amorphous InGaZnO4 (cooled at 270 K/ps), O atom (bonded to 1 In, 1 Ga and 2 Zn; 3.37 Å from the defect) at an O vacancy holding one H (charge -1; as H on metal; the missing O was bonded to 1 In, 1 Ga and 2 Zn; nearest metals Zn at 1.7 Å, Zn at 1.8 Å, Ga at 1.8 Å, In at 2.6 Å and Zn at 3.3 Å) by r2SCAN (remark: such values missed their lab check; a learned potential made the glass; it may ionize in a larger cell; metals trap two of the electrons, and in HSE06 such forms are almost never as stable as charge +1) → oxygen-17 quadrupolar coupling C_Q 3.33 MHz, quadrupole asymmetry parameter η 0.44